{"compound": "TiCoGe", "space_group": "P-62m", "method": "LDA", "density of states N(E) averaged over approximately EF ± 0.2 eV [states/eV per atom]": 0.934, "maximum atom-resolved spin moment [μ_B]": 0.000}
{"compound": "nickel antimonide (Ni₇Sb)", "space_group": "P6̄m2, hexagonal", "method": "GGA-PBEsol", "density of states N(E) averaged over approximately EF ± 0.2 eV [states/eV per atom]": 1.584, "DOS spin polarization near EF [%]": -51.09, "maximum atom-resolved spin moment [μ_B]": 0.533, "magnetocrystalline anisotropy energy (positive for an easy axis) [meV atom⁻¹]": 0.001, "magnetocrystalline anisotropy energy density (positive for an easy axis) [MJ/m³]": 0.012, "orbital magnetic moment μL of the most magnetic species [μ_B]": 0.024}
{"compound": "Pd2In3", "space_group": "P-3m1", "system": "-2.4% biaxial strain in the (0001) plane", "method": "rSCAN", "density of states N(E) averaged over approximately EF ± 0.2 eV [states/eV per atom]": 0.257}
{"compound": "LuHgPb", "space_group": "P63/mmc", "method": "GGA-PBEsol", "remark": "doubtful", "density of states N(E) averaged over approximately EF ± 0.2 eV [states/eV per atom]": 0.343}
{"compound": "Sc-Mn compound ScMn₂", "space_group": "Fd3̄m, cubic", "method": "vdW-DF-cx", "remark": "doubtful", "density of states N(E) averaged over approximately EF ± 0.2 eV [states/eV per atom]": 1.300, "maximum atom-resolved spin moment [μ_B]": 0.191}
{"compound": "Hf2Zr2CN3", "space_group": "P3m1", "system": "at 3 GPa", "method": "LDA", "density of states N(E) averaged over approximately EF ± 0.2 eV [states/eV per atom]": 0.260}
{"compound": "rock-salt GaTe", "space_group": "Fm-3m", "system": "at 2 GPa", "method": "SCAN", "density of states N(E) averaged over approximately EF ± 0.2 eV [states/eV per atom]": 0.353, "⟨vF⟩ [10⁵ m/s]": 12.82}
{"compound": "Nb-Co-Cu compound Nb₂Co₃Cu", "space_group": "R3̄m, rhombohedral", "method": "LAK", "density of states N(E) averaged over approximately EF ± 0.2 eV [states/eV per atom]": 1.111}
{"compound": "CoIr5Si3", "space_group": "I-4m2", "method": "LDA", "density of states N(E) averaged over approximately EF ± 0.2 eV [states/eV per atom]": 0.990}
{"compound": "Au-Ag-Sn-Bi compound AuAg₂SnBi", "space_group": "P3m1, trigonal", "system": "in the AuIn₂SnBi lattice", "method": "HSE12s", "density of states N(E) averaged over approximately EF ± 0.2 eV [states/eV per atom]": 0.334}
{"compound": "Cu-Ga compound Cu₃Ga", "space_group": "Fm3̄m, cubic", "system": "in the Co₃Ga lattice", "method": "LDA", "density of states N(E) averaged over approximately EF ± 0.2 eV [states/eV per atom]": 0.239, "⟨vF⟩ [10⁵ m/s]": 12.56}
{"compound": "BaPtCdGa2", "space_group": "I-4m2", "system": "on the lattice of BaPtZnGa2", "method": "BLYP", "density of states N(E) averaged over approximately EF ± 0.2 eV [states/eV per atom]": 0.634}
{"compound": "LiMg2La", "space_group": "Fm-3m", "method": "r²SCAN", "density of states N(E) averaged over approximately EF ± 0.2 eV [states/eV per atom]": 0.626, "⟨vF⟩ [10⁵ m/s]": 3.508}
{"compound": "manganese rhodium telluride (MnRhTe)", "space_group": "F4̄3m, cubic", "method": "LDA", "density of states N(E) averaged over approximately EF ± 0.2 eV [states/eV per atom]": 0.447, "⟨vF⟩ [10⁵ m/s]": 4.719, "DOS spin polarization near EF [%]": 92.51, "maximum atom-resolved spin moment [μ_B]": 4.027}
{"compound": "Lu3O", "space_group": "P63/mcm", "method": "r2SCAN+SOC", "density of states N(E) averaged over approximately EF ± 0.2 eV [states/eV per atom]": 0.852}
{"compound": "bismuth vanadium chloride (BiVCl₆)", "space_group": "R3̄, rhombohedral", "system": "+1% uniaxial deformation along [0001]", "method": "LDA", "density of states N(E) averaged over approximately EF ± 0.2 eV [states/eV per atom]": 0.737, "DOS spin polarization near EF [%]": 100, "maximum atom-resolved spin moment [μ_B]": 1.746, "E(ε) − E(0) [meV atom⁻¹]": 0.336, "axial stress under uniaxial loading (tensile positive) [GPa]": 0.458}